Simulation summary

Calculations on PtS (P42/mmc) with r2SCAN yield a highest polar longitudinal frequency of 406 cm-1.
Calculations on MnWO3 (R-3) with r²SCAN+U and HSE06 yield a highest polar longitudinal frequency of 637 cm-1.
With r2SCAN, we obtain for KBS2O8 (P4/ncc) a highest polar longitudinal frequency of 1421 cm-1.
Calculations on MgCr5S8 (I-4m2) with r²SCAN+U and HSE06 yield a highest polar longitudinal frequency of 412 cm-1.
Calculations on Ba2BiFeS5 (Pnma) with r²SCAN+rVV10 and HSE06 yield a highest polar longitudinal frequency of 403 cm-1.
With r2SCAN, we obtain for Bi2CrO6 (Aea2) a highest polar longitudinal frequency of 993 cm-1.
With r2SCAN, we obtain for strontium molybdate (P2_1/c) a highest polar longitudinal frequency of 938 cm-1.
Calculations on Ca2AlRuO6 (C2/m) with r²SCAN and HSE06 yield a highest polar longitudinal frequency of 820 cm-1.
With r2SCAN, we obtain for BaIn2O4 (Pnma) a highest polar longitudinal frequency of 553 cm-1.
With r²SCAN and r²SCAN+rVV10, we obtain for lithium hydroxide (P4/nmm) a highest polar longitudinal frequency of 3839 cm-1.
With r²SCAN and r²SCAN+rVV10, we obtain for LaAgTeSe (P2_1/c) a highest polar longitudinal frequency of 189 cm-1.
With r²SCAN+U+rVV10 and HSE06, we obtain for rhombohedral CrCl3 (R-3) a highest polar longitudinal frequency of 394 cm-1.
With r2SCAN, we obtain for Sr2GaVO6 (Fm-3m) a highest polar longitudinal frequency of 745 cm-1.
Calculations on K3AuGe4 (Pmmn) with r2SCAN yield a highest polar longitudinal frequency of 264 cm-1.
Calculations on yttrium disulfide (P2_1/c) with r2SCAN yield a highest polar longitudinal frequency of 319 cm-1.
Calculations on AgScP2O7 (C2) with r2SCAN yield a highest polar longitudinal frequency of 1230 cm-1.